Computed values

formula; symmetry; case; theory; remark; ¹¹⁹Sn isotropic hyperfine parameter [MHz]; ¹¹⁹Sn dipolar hyperfine coupling T (A∥ = a_iso + 2T) [MHz]
rutile tin(IV) oxide; #136; vacancy–F complex (VSn–FO), charge -2, spin 1/2, about C1 symmetry, nucleus: Sn with 6 O at 1.93 to 2.12 Å, 2.1 Å from the atom with the most spin; DD-PBE0 on HSE06 geometries; the isotropic part lacks core polarization; 159; 6.02